[r²SCAN+rVV10] methylated amorphous SiO2 (a model of SiOCH), with 2.8 Si-CH3 and 1.4 OH per nm², bis(cyclopentadienyl)ruthenium adsorbed, 1.45 nm² cell (remark: one patch of a glass that a learned potential made; the slab may have a lower form): shortest adsorbate–surface Ru–H distance (Ru of the adsorbate, H of the surface) = 2.63 angstrom, net Bader charge of the adsorbed molecule = 0.05 e
[r²SCAN+rVV10] a-HfO2 slab with 6.7 surface OH per nm², bis(cyclopentadienyl)ruthenium adsorbed, surface cell area 1.19 nm² (remark: one patch of a glass that a learned potential made): shortest adsorbate–surface Ru–H distance (Ru of the adsorbate, H of the surface) = 2.77 angstrom, net Bader charge of the adsorbed molecule = 0.02 e
[r²SCAN+rVV10] amorphous WO3 with 4.1 OH per nm² (a model of tungsten's native oxide), (benzene)(1,3-cyclohexadiene)ruthenium adsorbed, 1.46 nm² cell (remark: one patch of a glass that a learned potential made): shortest adsorbate–surface Ru–H distance (Ru of the adsorbate, H of the surface) = 2.49 angstrom, maximum fractional increase in the molecule's Ru-C bond length upon adsorption = 3 %, net Bader charge of the adsorbed molecule = 0.16 e